{"formula": "In-Ga-O in the amorphous phase (In:Ga at. ratio 2:1)", "case": "O atom (bonded to 3 In; 3.42 Å from the defect) at an O vacancy holding one H (charge -1; as H on metal; the missing O was bonded to 2 In and 1 Ga; nearest metals Ga at 1.9 Å, In at 2.2 Å, In at 2.3 Å, In at 3.0 Å and In at 3.6 Å)", "xc": "DFT-r2SCAN", "remark": "not checked against measurements; a learned potential made the glass; it may ionize in a larger cell; metals trap two of the electrons, and in HSE06 such forms are almost never as stable as charge +1; includes a lasting rearrangement of the glass; without the cell's charged background, about 0.2 eV higher per unit of positive charge; with the core hole its sign may differ", "initial-state O 1s binding-energy shift (relative to its element's mean in the defect-free film) [eV]": -0.51, "initial-state O 1s binding-energy shift (relative to the same atom without the defect) [eV]": 0.13}
{"formula": "amorphous 1:3:2 indium-gallium-zinc oxide", "case": "O atom (bonded to 2 Ga and 1 Zn; 3.36 Å from the defect) at an O vacancy holding one H (charge +1; as H on metal; the missing O was bonded to 2 Ga and 2 Zn; nearest metals Zn at 1.7 Å, Ga at 1.9 Å, Ga at 2.3 Å, Zn at 2.4 Å and Ga at 3.4 Å)", "xc": "DFT-r2SCAN", "remark": "not checked against measurements; a learned potential made the glass; without the cell's charged background, about 0.2 eV higher per unit of positive charge; with the core hole its sign may differ", "initial-state O 1s binding-energy shift (relative to its element's mean in the defect-free film) [eV]": 0.34, "initial-state O 1s binding-energy shift (relative to the same atom without the defect) [eV]": 0.10}
{"formula": "amorphous 3:2:1 indium-gallium-zinc oxide", "case": "O atom (bonded to 2 In and 2 Ga; 3.22 Å from the defect) at interstitial H (charge -1; as H on metal; nearest metals Zn at 1.7 Å, Zn at 1.8 Å, Ga at 3.1 Å, Zn at 3.1 Å and Ga at 3.2 Å)", "xc": "DFT-r2SCAN", "remark": "not checked against measurements; a learned potential made the glass; usually not the lowest form at this charge; without the cell's charged background, about 0.2 eV higher per unit of positive charge; with the core hole its sign may differ", "initial-state O 1s binding-energy shift (relative to its element's mean in the defect-free film) [eV]": 1.29, "initial-state O 1s binding-energy shift (relative to the same atom without the defect) [eV]": -0.07}
{"formula": "Ga-Zn-O in the amorphous phase (Ga:Zn at. ratio 5:1)", "case": "O atom (bonded to 2 Ga and 2 Zn; 3.97 Å from the defect) at an O vacancy holding one H (charge +1; as H on metal; the missing O was bonded to 3 Ga; nearest metals Ga at 1.6 Å, Ga at 2.0 Å, Ga at 3.0 Å, Ga at 3.1 Å and Zn at 3.3 Å)", "xc": "DFT-r2SCAN", "remark": "not checked against measurements; a learned potential made the glass; includes a lasting rearrangement of the glass; without the cell's charged background, about 0.2 eV higher per unit of positive charge; with the core hole its sign may differ", "initial-state O 1s binding-energy shift (relative to its element's mean in the defect-free film) [eV]": 0.57, "initial-state O 1s binding-energy shift (relative to the same atom without the defect) [eV]": 0.46}
{"formula": "low-density non-crystalline InGaZnO4 (mass density 5.53 g/cm³)", "case": "O atom (bonded to 2 In and 1 Ga; 3.67 Å from the defect) at interstitial H (charge -1; as H on metal; nearest metals Ga at 1.5 Å, Ga at 2.7 Å, Ga at 2.8 Å, Ga at 3.2 Å and Zn at 3.3 Å)", "xc": "DFT-r2SCAN", "remark": "not checked against measurements; a learned potential made the glass; usually not the lowest form at this charge; includes a lasting rearrangement of the glass; without the cell's charged background, about 0.2 eV higher per unit of positive charge; with the core hole its sign may differ", "initial-state O 1s binding-energy shift (relative to its element's mean in the defect-free film) [eV]": -0.02, "initial-state O 1s binding-energy shift (relative to the same atom without the defect) [eV]": -0.35}
{"formula": "In-Zn-O in the amorphous phase (In:Zn at. ratio 1:5)", "case": "O atom (bonded to 4 Zn; 3.43 Å from the defect) at an O vacancy (charge 0; the missing O was bonded to 4 Zn; nearest metals Zn at 1.7 Å, Zn at 1.8 Å, Zn at 1.9 Å, Zn at 2.1 Å and Zn at 3.2 Å)", "xc": "DFT-r2SCAN", "remark": "not checked against measurements; a learned potential made the glass; it may ionize in a larger cell; with the core hole its sign may differ", "initial-state O 1s binding-energy shift (relative to its element's mean in the defect-free film) [eV]": -0.17, "initial-state O 1s binding-energy shift (relative to the same atom without the defect) [eV]": -0.01}
{"formula": "amorphous 2:1:1 indium-gallium-zinc oxide", "case": "O atom (bonded to 2 In and 1 Ga; 2.61 Å from the defect) at an O vacancy with one H 2.6 Å away (charge -1; as H on metal; the missing O was bonded to 1 In, 1 Ga and 2 Zn; the metals nearest to the vacant site are Ga at 1.6 Å, In at 1.7 Å, Zn at 2.2 Å, Zn at 2.3 Å and Zn at 3.6 Å)", "xc": "DFT-r2SCAN", "remark": "not checked against measurements; a learned potential made the glass; metals trap two of the electrons, and in HSE06 such forms are almost never as stable as charge +1; without the cell's charged background, about 0.2 eV higher per unit of positive charge; with the core hole its sign may differ", "initial-state O 1s binding-energy shift (relative to its element's mean in the defect-free film) [eV]": -0.41, "initial-state O 1s binding-energy shift (relative to the same atom without the defect) [eV]": 0.08}
{"formula": "amorphous In-Ga-Zn oxide (In:Ga:Zn = 2:1:3)", "case": "O atom (bonded to 1 In, 1 Ga and 2 Zn; 2.99 Å from the defect) at an O vacancy (charge 0; the missing O was bonded to 1 In and 3 Zn; nearest metals In at 1.4 Å, Zn at 1.9 Å, Zn at 2.0 Å, Zn at 2.2 Å and Zn at 3.2 Å)", "xc": "DFT-r2SCAN", "remark": "not checked against measurements; a learned potential made the glass; with the core hole its sign may differ", "initial-state O 1s binding-energy shift (relative to its element's mean in the defect-free film) [eV]": 0.51, "initial-state O 1s binding-energy shift (relative to the same atom without the defect) [eV]": 0.07}
{"formula": "In-Ga-O in the amorphous phase (In:Ga at. ratio 1:2)", "case": "O atom (bonded to 1 In and 3 Ga; 2.91 Å from the defect) at an O vacancy holding one H (charge +1; as H on metal; the missing O was bonded to 3 In and 1 Ga; nearest metals Ga at 1.9 Å, In at 2.1 Å, In at 2.3 Å, In at 2.7 Å and In at 3.6 Å)", "xc": "DFT-r2SCAN", "remark": "not checked against measurements; a learned potential made the glass; without the cell's charged background, about 0.2 eV higher per unit of positive charge; with the core hole its sign may differ", "initial-state O 1s binding-energy shift (relative to its element's mean in the defect-free film) [eV]": 0.10, "initial-state O 1s binding-energy shift (relative to the same atom without the defect) [eV]": 0.04}
{"formula": "amorphous In-Ga oxide (In:Ga = 1:5)", "case": "O atom (bonded to 2 In and 1 Ga; 2.76 Å from the defect) at an O vacancy holding one H (charge -1; as H on metal; the missing O was bonded to 3 Ga; nearest metals Ga at 1.7 Å, Ga at 1.8 Å, Ga at 2.2 Å, In at 3.2 Å and Ga at 3.4 Å)", "xc": "DFT-r2SCAN", "remark": "not checked against measurements; a learned potential made the glass; metals trap two of the electrons, and in HSE06 such forms are almost never as stable as charge +1; without the cell's charged background, about 0.2 eV higher per unit of positive charge; with the core hole its sign may differ", "initial-state O 1s binding-energy shift (relative to its element's mean in the defect-free film) [eV]": -0.33, "initial-state O 1s binding-energy shift (relative to the same atom without the defect) [eV]": 0.21}
{"formula": "In-Zn-O in the amorphous phase (In:Zn at. ratio 1:1)", "case": "O atom (bonded to 3 In and 1 Zn; to 4 In without the defect; 3.08 Å from the defect) at an O vacancy (charge +2; the missing O was bonded to 2 In and 2 Zn; nearest metals Zn at 2.1 Å, In at 2.3 Å, Zn at 2.5 Å, In at 3.0 Å and In at 3.6 Å)", "xc": "DFT-r2SCAN", "remark": "not checked against measurements; a learned potential made the glass; includes a lasting rearrangement of the glass; without the cell's charged background, about 0.2 eV higher per unit of positive charge; with the core hole its sign may differ", "initial-state O 1s binding-energy shift (relative to its element's mean in the defect-free film) [eV]": 0.03, "initial-state O 1s binding-energy shift (relative to the same atom without the defect) [eV]": -0.29}
{"formula": "In-Ga-O in the amorphous phase (In:Ga at. ratio 1:1)", "case": "O atom (bonded to 2 In and 1 Ga; 3.92 Å from the defect) at interstitial H (charge +1; as a hydroxyl; nearest metals In at 2.5 Å, Ga at 2.7 Å, In at 2.7 Å, In at 2.8 Å and Ga at 2.9 Å)", "xc": "DFT-r2SCAN", "remark": "not checked against measurements; a learned potential made the glass; without the cell's charged background, about 0.2 eV higher per unit of positive charge; with the core hole its sign may differ", "initial-state O 1s binding-energy shift (relative to its element's mean in the defect-free film) [eV]": -0.50, "initial-state O 1s binding-energy shift (relative to the same atom without the defect) [eV]": 0.06}
{"formula": "Ga-Zn-O in the amorphous phase (Ga:Zn at. ratio 1:2)", "case": "O atom (bonded to 1 Ga and 3 Zn; 3.11 Å from the defect) at interstitial H (charge +1; as a hydroxyl; nearest metals Ga at 2.4 Å, Zn at 2.5 Å, Zn at 2.5 Å, Zn at 2.7 Å and Zn at 2.7 Å)", "xc": "DFT-r2SCAN", "remark": "not checked against measurements; a learned potential made the glass; includes a lasting rearrangement of the glass; without the cell's charged background, about 0.2 eV higher per unit of positive charge; with the core hole its sign may differ", "initial-state O 1s binding-energy shift (relative to its element's mean in the defect-free film) [eV]": 0.72, "initial-state O 1s binding-energy shift (relative to the same atom without the defect) [eV]": -0.05}
{"formula": "Ga2O3 with an amorphous structure", "case": "O atom (bonded to 3 Ga; 2.98 Å from the defect) at interstitial H (charge -1; as a hydroxyl; nearest metals Ga at 2.5 Å, Ga at 2.5 Å, Ga at 2.7 Å, Ga at 3.2 Å and Ga at 3.2 Å)", "xc": "DFT-r2SCAN", "remark": "not checked against measurements; a learned potential made the glass; metals trap two of the electrons; without the cell's charged background, about 0.2 eV higher per unit of positive charge; with the core hole its sign may differ", "initial-state O 1s binding-energy shift (relative to its element's mean in the defect-free film) [eV]": -0.10, "initial-state O 1s binding-energy shift (relative to the same atom without the defect) [eV]": -0.02}
{"formula": "amorphous 10:1:1 indium-gallium-zinc oxide", "case": "O atom (bonded to 3 In and 1 Zn; 3.48 Å from the defect) at interstitial H (charge -1; as a hydroxyl; nearest metals Ga at 2.4 Å, In at 2.6 Å, In at 2.7 Å, In at 2.7 Å and In at 3.2 Å)", "xc": "DFT-r2SCAN", "remark": "not checked against measurements; a learned potential made the glass; metals trap two of the electrons, and in HSE06 such forms are almost never as stable as charge +1; includes a lasting rearrangement of the glass; without the cell's charged background, about 0.2 eV higher per unit of positive charge; with the core hole its sign may differ", "initial-state O 1s binding-energy shift (relative to its element's mean in the defect-free film) [eV]": 0.35, "initial-state O 1s binding-energy shift (relative to the same atom without the defect) [eV]": 0.15}
{"formula": "amorphous In-Ga-Zn oxide (In:Ga:Zn = 3:1:1)", "case": "O atom (bonded to 3 In and 1 Zn; 3.46 Å from the defect) at interstitial H (charge -1; as H on metal; nearest metals Zn at 1.6 Å, In at 2.0 Å, In at 2.7 Å, Ga at 3.1 Å and In at 3.4 Å)", "xc": "DFT-r2SCAN", "remark": "not checked against measurements; a learned potential made the glass; usually not the lowest form at this charge; without the cell's charged background, about 0.2 eV higher per unit of positive charge; with the core hole its sign may differ", "initial-state O 1s binding-energy shift (relative to its element's mean in the defect-free film) [eV]": -0.09, "initial-state O 1s binding-energy shift (relative to the same atom without the defect) [eV]": -0.16}
{"formula": "amorphous In-Zn oxide (In:Zn = 1:2)", "case": "O atom (neighbours Zn at 1.99 Å (which has 4 O), In at 2.08 Å (5 O), In at 2.14 Å (5 O); 2.47 Å from the defect) at an O vacancy holding one H (charge -1; as H on metal; the missing O was bonded to 2 In and 2 Zn; nearest metals In at 1.9 Å, Zn at 2.1 Å, Zn at 2.1 Å, In at 2.2 Å and Zn at 3.5 Å)", "xc": "DFT-r2SCAN", "remark": "not checked against measurements; a learned potential made the glass; it may ionize in a larger cell; metals trap two of the electrons, and in HSE06 such forms are almost never as stable as charge +1; without the cell's charged background, about 0.2 eV higher per unit of positive charge; with the core hole its sign may differ", "initial-state O 1s binding-energy shift (relative to its element's mean in the defect-free film) [eV]": -0.38, "initial-state O 1s binding-energy shift (relative to the same atom without the defect) [eV]": 0.24}
{"formula": "amorphous 1:3:6 indium-gallium-zinc oxide", "case": "O atom (bonded to 1 Ga and 3 Zn; 3.12 Å from the defect) at an O vacancy holding one H (charge +1; as H on metal; the missing O was bonded to 4 Zn; nearest metals Zn at 2.0 Å, Zn at 2.0 Å, Zn at 2.9 Å, Zn at 2.9 Å and Zn at 3.3 Å)", "xc": "DFT-r2SCAN", "remark": "not checked against measurements; a learned potential made the glass; without the cell's charged background, about 0.2 eV higher per unit of positive charge; with the core hole its sign may differ", "initial-state O 1s binding-energy shift (relative to its element's mean in the defect-free film) [eV]": 0.52, "initial-state O 1s binding-energy shift (relative to the same atom without the defect) [eV]": 0.09}
{"formula": "amorphous 4:1:1 indium-gallium-zinc oxide", "case": "O atom (bonded to 3 In and 1 Zn; 3.64 Å from the defect) at an O vacancy (charge +2; the missing O was bonded to 2 In and 1 Ga; nearest metals Ga at 2.2 Å, In at 2.3 Å, In at 2.4 Å, Zn at 3.0 Å and In at 3.0 Å)", "xc": "DFT-r2SCAN", "remark": "not checked against measurements; a learned potential made the glass; includes a lasting rearrangement of the glass; without the cell's charged background, about 0.2 eV higher per unit of positive charge; with the core hole its sign may differ", "initial-state O 1s binding-energy shift (relative to its element's mean in the defect-free film) [eV]": 0.27, "initial-state O 1s binding-energy shift (relative to the same atom without the defect) [eV]": -0.07}
{"formula": "amorphous 3:1:2 indium-gallium-zinc oxide", "case": "O atom (bonded to 1 In and 2 Ga; 2.30 Å from the defect) at interstitial H (charge -1; as a hydroxyl; nearest metals Zn at 2.4 Å, Zn at 2.5 Å, Ga at 2.9 Å, Ga at 3.2 Å and In at 3.3 Å)", "xc": "DFT-r2SCAN", "remark": "not checked against measurements; a learned potential made the glass; it may ionize in a larger cell; metals trap two of the electrons, and in HSE06 such forms are almost never as stable as charge +1; includes a lasting rearrangement of the glass; without the cell's charged background, about 0.2 eV higher per unit of positive charge; with the core hole its sign may differ", "initial-state O 1s binding-energy shift (relative to its element's mean in the defect-free film) [eV]": -0.24, "initial-state O 1s binding-energy shift (relative to the same atom without the defect) [eV]": -0.35}
{"formula": "amorphous 1:1:2 indium-gallium-zinc oxide", "case": "O atom (bonded to 2 In and 2 Zn; 3.24 Å from the defect) at an O vacancy (charge +2; the missing O was bonded to 2 In and 2 Zn; nearest metals Zn at 2.3 Å, In at 2.3 Å, In at 2.4 Å, Zn at 2.9 Å and Zn at 3.2 Å)", "xc": "DFT-r2SCAN", "remark": "not checked against measurements; a learned potential made the glass; includes a lasting rearrangement of the glass; without the cell's charged background, about 0.2 eV higher per unit of positive charge; with the core hole its sign may differ", "initial-state O 1s binding-energy shift (relative to its element's mean in the defect-free film) [eV]": 0.01, "initial-state O 1s binding-energy shift (relative to the same atom without the defect) [eV]": 0.01}
{"formula": "amorphous 1:2:1 indium-gallium-zinc oxide", "case": "O atom (bonded to 1 In and 3 Zn; 3.61 Å from the defect) at an O vacancy holding two H (charge 0; as two H on metals; the missing O was bonded to 2 Ga and 1 Zn; nearest metals Ga at 1.7 Å, Zn at 2.6 Å, Ga at 2.6 Å, Ga at 3.1 Å and Ga at 3.1 Å)", "xc": "DFT-r2SCAN", "remark": "not checked against measurements; a learned potential made the glass; includes a lasting rearrangement of the glass; with the core hole its sign may differ", "initial-state O 1s binding-energy shift (relative to its element's mean in the defect-free film) [eV]": -0.45, "initial-state O 1s binding-energy shift (relative to the same atom without the defect) [eV]": -0.08}
{"formula": "amorphous Ga-Zn oxide (Ga:Zn = 1:5)", "case": "O atom (bonded to 1 Ga and 3 Zn; 2.85 Å from the defect) at interstitial H (charge -1; as H on metal; nearest metals Zn at 1.6 Å, Ga at 2.6 Å, Zn at 2.7 Å, Zn at 3.0 Å and Ga at 3.0 Å)", "xc": "DFT-r2SCAN", "remark": "not checked against measurements; a learned potential made the glass; usually not the lowest form at this charge; includes a lasting rearrangement of the glass; without the cell's charged background, about 0.2 eV higher per unit of positive charge; with the core hole its sign may differ", "initial-state O 1s binding-energy shift (relative to its element's mean in the defect-free film) [eV]": 0.25, "initial-state O 1s binding-energy shift (relative to the same atom without the defect) [eV]": 0.11}
{"formula": "amorphous Ga-Zn oxide (Ga:Zn = 2:1)", "case": "O atom (bonded to 1 Ga and 2 Zn; 3.02 Å from the defect) at an O vacancy (charge +2; the missing O was bonded to 3 Ga and 1 Zn; nearest metals Ga at 2.4 Å, Ga at 2.4 Å, Ga at 2.5 Å, Zn at 2.7 Å and Zn at 3.0 Å)", "xc": "DFT-r2SCAN", "remark": "not checked against measurements; a learned potential made the glass; includes a lasting rearrangement of the glass; without the cell's charged background, about 0.2 eV higher per unit of positive charge; with the core hole its sign may differ", "initial-state O 1s binding-energy shift (relative to its element's mean in the defect-free film) [eV]": -0.28, "initial-state O 1s binding-energy shift (relative to the same atom without the defect) [eV]": 0.11}
{"formula": "amorphous 5:1:6 indium-gallium-zinc oxide", "case": "O atom (bonded to 2 In and 2 Zn; 3.33 Å from the defect) at an O vacancy (charge 0; the missing O was bonded to 4 Zn; nearest metals Zn at 1.6 Å, Zn at 1.6 Å, Zn at 1.7 Å, Zn at 2.1 Å and Ga at 3.5 Å)", "xc": "DFT-r2SCAN", "remark": "not checked against measurements; a learned potential made the glass; with the core hole its sign may differ", "initial-state O 1s binding-energy shift (relative to its element's mean in the defect-free film) [eV]": -0.04, "initial-state O 1s binding-energy shift (relative to the same atom without the defect) [eV]": -0.20}
{"formula": "amorphous 2:3:1 indium-gallium-zinc oxide", "case": "O atom (bonded to 1 In, 1 Ga and 1 Zn; 3.28 Å from the defect) at an O vacancy with one H 3.9 Å away (charge -1; as H on metal; the missing O was bonded to 1 In, 2 Ga and 1 Zn; the metals nearest to the vacant site are Zn at 1.5 Å, Ga at 1.8 Å, Ga at 2.1 Å, Zn at 2.6 Å and In at 3.6 Å)", "xc": "DFT-r2SCAN", "remark": "not checked against measurements; a learned potential made the glass; metals trap two of the electrons, and in HSE06 such forms are almost never as stable as charge +1; without the cell's charged background, about 0.2 eV higher per unit of positive charge; with the core hole its sign may differ", "initial-state O 1s binding-energy shift (relative to its element's mean in the defect-free film) [eV]": -0.09, "initial-state O 1s binding-energy shift (relative to the same atom without the defect) [eV]": -0.26}
{"formula": "In-Ga-O in the amorphous phase (In:Ga at. ratio 3:1)", "case": "O atom (bonded to 4 In; 3.28 Å from the defect) at an O vacancy holding one H (charge +1; as H on metal; the missing O was bonded to 3 In and 1 Ga; nearest metals In at 2.0 Å, In at 2.1 Å, Ga at 2.1 Å, In at 2.7 Å and Ga at 3.7 Å)", "xc": "DFT-r2SCAN", "remark": "not checked against measurements; a learned potential made the glass; without the cell's charged background, about 0.2 eV higher per unit of positive charge; with the core hole its sign may differ", "initial-state O 1s binding-energy shift (relative to its element's mean in the defect-free film) [eV]": 0.21, "initial-state O 1s binding-energy shift (relative to the same atom without the defect) [eV]": 0.07}
{"formula": "amorphous 1:4:1 indium-gallium-zinc oxide", "case": "O atom (bonded to 2 Ga and 2 Zn; 2.94 Å from the defect) at an O vacancy (charge 0; the missing O was bonded to 1 In, 2 Ga and 1 Zn; nearest metals Ga at 1.5 Å, Zn at 1.8 Å, In at 2.3 Å, Ga at 2.8 Å and Zn at 3.1 Å)", "xc": "DFT-r2SCAN", "remark": "not checked against measurements; a learned potential made the glass; with the core hole its sign may differ", "initial-state O 1s binding-energy shift (relative to its element's mean in the defect-free film) [eV]": -0.37, "initial-state O 1s binding-energy shift (relative to the same atom without the defect) [eV]": 0.02}
{"formula": "In2O3 with an amorphous structure", "case": "O atom (bonded to 3 In; 3.33 Å from the defect) at interstitial H (charge -1; as a hydroxyl; nearest metals In at 2.6 Å, In at 2.7 Å, In at 2.8 Å, In at 3.5 Å and In at 3.6 Å)", "xc": "DFT-r2SCAN", "remark": "not checked against measurements; a learned potential made the glass; the structure isn't a minimum in HSE06; it may ionize in a larger cell; metals trap two of the electrons, and in HSE06 such forms are almost never as stable as charge +1; includes a lasting rearrangement of the glass; without the cell's charged background, about 0.2 eV higher per unit of positive charge; with the core hole its sign may differ", "initial-state O 1s binding-energy shift (relative to its element's mean in the defect-free film) [eV]": -0.10, "initial-state O 1s binding-energy shift (relative to the same atom without the defect) [eV]": 0.41}
{"formula": "amorphous In-Ga-Zn oxide (In:Ga:Zn = 5:1:3)", "case": "O atom (bonded to 2 Ga and 2 Zn; 2.86 Å from the defect) at an O vacancy holding one H (charge +1; as H on metal; the missing O was bonded to 3 In and 1 Zn; nearest metals Zn at 1.9 Å, In at 2.1 Å, In at 2.2 Å, In at 2.8 Å and Zn at 3.0 Å)", "xc": "DFT-r2SCAN", "remark": "not checked against measurements; a learned potential made the glass; without the cell's charged background, about 0.2 eV higher per unit of positive charge; with the core hole its sign may differ", "initial-state O 1s binding-energy shift (relative to its element's mean in the defect-free film) [eV]": 0.41, "initial-state O 1s binding-energy shift (relative to the same atom without the defect) [eV]": 0.01}
{"formula": "In-Zn-O in the amorphous phase (In:Zn at. ratio 5:1)", "case": "O atom (bonded to 2 In and 1 Zn; to 3 In and 1 Zn without the defect; 3.21 Å from the defect) at an O vacancy with one H 2.8 Å away (charge -1; as H on metal; the missing O was bonded to 2 In and 1 Zn; the metals nearest to the vacant site are In at 1.8 Å, Zn at 1.9 Å, In at 2.5 Å, Zn at 2.7 Å and In at 3.6 Å)", "xc": "DFT-r2SCAN", "remark": "not checked against measurements; a learned potential made the glass; it may ionize in a larger cell; metals trap two of the electrons, and in HSE06 such forms are almost never as stable as charge +1; without the cell's charged background, about 0.2 eV higher per unit of positive charge; with the core hole its sign may differ", "initial-state O 1s binding-energy shift (relative to its element's mean in the defect-free film) [eV]": -0.41, "initial-state O 1s binding-energy shift (relative to the same atom without the defect) [eV]": -0.23}
{"formula": "amorphous 2:1:2 indium-gallium-zinc oxide", "case": "O atom (bonded to 1 In and 2 Zn; 2.99 Å from the defect) at an O vacancy (charge 0; the missing O was bonded to 2 In and 1 Zn; nearest metals In at 1.9 Å, Zn at 2.3 Å, Zn at 2.6 Å, In at 2.7 Å and Zn at 3.2 Å)", "xc": "DFT-r2SCAN", "remark": "not checked against measurements; a learned potential made the glass; it may ionize in a larger cell; with the core hole its sign may differ", "initial-state O 1s binding-energy shift (relative to its element's mean in the defect-free film) [eV]": 0.21, "initial-state O 1s binding-energy shift (relative to the same atom without the defect) [eV]": -0.03}